r²SCAN gives the (02-21) facet of Th$_{2}$TiAl$_{3}$ intermetallic (R-3m) a surface energy per unit area of 1.5 J/m². r²SCAN gives Ge$_{5}$Si$_{11}$ (11-1) (P1) (remark: may be polar) a surface energy per unit area of 1.6 J/m².